DFT results

## monoclinic hafnium dioxide (P2_1/c), substitutional carbon on the oxygen site next to substitutional tantalum on the hafnium site, charge state -1, 4-fold coordinated O site, C1 symmetry
r2SCAN meta-GGA results
C–Ta bond length at the defect: 1.959 Å
total spin magnetic moment: 0 Bohr magnetons